Simulation summary

formula; symmetry; case; functional; mean of the two principal surface stresses (tension positive) [N/m]
monoclinic Cu1 Mn1 O8 P2; No. 11; (010) face, outermost layer O, subsurface O, CuMnP2O4 and 2 O; r2SCAN meta-GGA; -0.2
tetragonal Al1 Sb2 Ti5; No. 140; (100) face, outermost layer Ti, subsurface Sb; r2SCAN meta-GGA; 1.6
orthorhombic Ge1 Nb5; No. 65; (001) face, outermost layer a half layer of Nb2Ge, subsurface 3 Nb; r2SCAN meta-GGA; 2.8
stannite Cu2HgSnSe4; No. 121; (101) face, outermost layer a half layer of Hg, subsurface Se; r2SCAN meta-GGA; -0.1
CsCl-type LaMg; -; (110) face, outermost layer LaMg, subsurface LaMg; r2SCAN meta-GGA; 0.6
rhombohedral Mg3 Rh4 Sb1; No. 166; (11-20) face, outermost layer Mg3 Rh4 Sb1, subsurface Mg3 Rh4 Sb1; r2SCAN meta-GGA; 1.8
trigonal La1 Ni2 P2 Y1; No. 164; (01-12) face, outermost layer Ni, subsurface P; r2SCAN meta-GGA; 0.9
orthorhombic BaSi2; -; (001) face, outermost layer Ba, subsurface 2 Si; r2SCAN meta-GGA; 0.2
Sr3CoIrO6; R-3c; (01-12) surface, ending in half a plane of SrCo over O; r2SCAN meta-GGA; 0.2
cubic Al20 U1 V2; No. 227; (110) face, outermost layer a half layer of VAl, subsurface 2 Al; r2SCAN meta-GGA; 2.2
orthorhombic ordered Mg0.5Zn0.5Se; No. 31; (010) face, outermost layer ZnSe, subsurface MgSe; r²SCAN+rVV10; 0.1
orthorhombic La3 Mg3 Y2; No. 71; (013) face, outermost layer a half layer of Mg, subsurface Mg and Y; r2SCAN meta-GGA; 1.1